Compound & Space group & Method & Result \\
\hline
SrPtIn5 & P4/mmm & r2SCAN meta-GGA & Pt 5d PDOS per atom integrated over occupied states 9.0; centroid of the occupied Pt 5d PDOS (E$_{F}$ = 0) -3.65 eV; In 5s PDOS per atom integrated over occupied states 1.2; centroid of the occupied In 5s PDOS (E$_{F}$ = 0) -5.41 eV; In 5p PDOS per atom integrated over occupied states 2.0; centroid of the occupied In 5p PDOS (E$_{F}$ = 0) -3.06 eV \\
Ti$_{4}$Ta$_{5}$Nb$_{4}$ & C2/m & r2SCAN meta-GGA & Ti 3d PDOS per atom integrated over occupied states 2.8; centroid of the occupied Ti 3d PDOS (E$_{F}$ = 0) -1.19 eV; Ta 5d PDOS per atom integrated over occupied states 4.0; centroid of the occupied Ta 5d PDOS (E$_{F}$ = 0) -1.69 eV; Nb 4d PDOS per atom integrated over occupied states 4.4; centroid of the occupied Nb 4d PDOS (E$_{F}$ = 0) -1.65 eV \\
YTiZn$_{4}$ & F-43m & r2SCAN meta-GGA & Y 4d PDOS per atom integrated over occupied states 2.9; centroid of the occupied Y 4d PDOS (E$_{F}$ = 0) -1.81 eV; Ti 3d PDOS per atom integrated over occupied states 3.0; centroid of the occupied Ti 3d PDOS (E$_{F}$ = 0) -0.77 eV; Zn 3d PDOS per atom integrated over occupied states 10; centroid of the occupied Zn 3d PDOS (E$_{F}$ = 0) -7.32 eV \\
Sc6As3SeS2 & C2/m & r2SCAN meta-GGA & Se 4p PDOS per atom integrated over occupied states 4.8; centroid of the occupied Se 4p PDOS (E$_{F}$ = 0) -5.01 eV; S 3p PDOS per atom integrated over occupied states 4.8; centroid of the occupied S 3p PDOS (E$_{F}$ = 0) -5.36 eV \\
pyrochlore Nd$_{2}$Tc$_{2}$O$_{7}$ & - & r2SCAN meta-GGA & Nd 5d PDOS per atom integrated over occupied states 1.2; occupied Nd 5d band centre relative to the VBM -4.40 eV; Tc 4d PDOS per atom integrated over occupied states 4.7; occupied Tc 4d band centre relative to the VBM -3.41 eV; O 2p PDOS per atom integrated over occupied states 4.9; occupied O 2p band centre relative to the VBM -3.94 eV \\
CaYRh2In4 & Amm2 & r2SCAN meta-GGA & Y 4d PDOS per atom integrated over occupied states 2.0; centroid of the occupied Y 4d PDOS (E$_{F}$ = 0) -2.43 eV; Rh 4d PDOS per atom integrated over occupied states 8.6; centroid of the occupied Rh 4d PDOS (E$_{F}$ = 0) -2.17 eV; In 5s PDOS per atom integrated over occupied states 1.1; centroid of the occupied In 5s PDOS (E$_{F}$ = 0) -5.97 eV \\
AgSbF$_{7}$ & Pnma & r2SCAN meta-GGA & Ag 4d PDOS per atom integrated over occupied states 9.3; occupied Ag 4d band centre relative to the VBM -1.81 eV; Sb 5s PDOS per atom integrated over occupied states 0.6; occupied Sb 5s band centre relative to the VBM -8.04 eV; Sb 5p PDOS per atom integrated over occupied states 0.8; occupied Sb 5p band centre relative to the VBM -4.84 eV \\
Ba$_{2}$Pd$_{3}$ZnGe$_{4}$ & P-4m2 & r2SCAN meta-GGA & Ge 4s PDOS per atom integrated over occupied states 1.6; centroid of the occupied Ge 4s PDOS (E$_{F}$ = 0) -8.32 eV; Ge 4p PDOS per atom integrated over occupied states 3.2; centroid of the occupied Ge 4p PDOS (E$_{F}$ = 0) -2.61 eV \\
K$_{2}$Ga$_{2}$Sb$_{2}$O$_{7}$ & P-3m1 & r2SCAN meta-GGA & Sb 5s PDOS per atom integrated over occupied states 1.4; occupied Sb 5s band centre relative to the VBM -5.77 eV; Sb 5p PDOS per atom integrated over occupied states 1.6; occupied Sb 5p band centre relative to the VBM -2.73 eV; O 2p PDOS per atom integrated over occupied states 5.0; occupied O 2p band centre relative to the VBM -2.05 eV \\
TiRhIrIn & I-4m2 & r2SCAN meta-GGA & Ti 3d PDOS per atom integrated over occupied states 2.7; centroid of the occupied Ti 3d PDOS (E$_{F}$ = 0) -2.67 eV; Rh 4d PDOS per atom integrated over occupied states 8.4; centroid of the occupied Rh 4d PDOS (E$_{F}$ = 0) -2.85 eV; Ir 5d PDOS per atom integrated over occupied states 8.1; centroid of the occupied Ir 5d PDOS (E$_{F}$ = 0) -3.07 eV \\
Eu2O2(SO4) & C2/c & r2SCAN meta-GGA & Eu 5d PDOS per atom integrated over occupied states 1.1; centroid of the occupied Eu 5d PDOS (E$_{F}$ = 0) -3.15 eV; Eu 4f PDOS per atom integrated over occupied states 6.2; centroid of the occupied Eu 4f PDOS (E$_{F}$ = 0) -1.18 eV; S 3p PDOS per atom integrated over occupied states 1.2; centroid of the occupied S 3p PDOS (E$_{F}$ = 0) -7.51 eV \\
dysprosium cobalt germanide DyCo6Ge6 & P6/mmm, #191 & r2SCAN meta-GGA & Ge 4p PDOS per atom integrated over occupied states 2.9; centroid of the occupied Ge 4p PDOS (E$_{F}$ = 0) -4.17 eV \\